Calculated properties

Within BEEF-vdW, Ru(Fe) in CoFePt2 in No. 65 (1 out of 8) (remark: doubtful: it includes the strain energy of another functional's geometry) is found to have a substitution energy of 0.95 eV.
Zn(Ag) (6-fold site) in Ag5Y in No. 216 (1 out of 20) was studied in r²SCAN+SOC (remark: doubtful: it includes the strain energy of another functional's geometry), where its substitution energy equals -0.40 eV.